Q: What does r²SCAN give for an In atom (bonded to 6 O at 2.07 to 2.35 Å) in a-InGaZnO4 (cooling rate 270 K/ps) (sample 6, generated by quenching, no defect introduced) (remark: such values missed their lab check, which had only other elements; a learned potential made the glass)?
A: The quadrupole coupling C_Q of ¹¹⁵In is 275 MHz and the field-gradient asymmetry η is 0.53.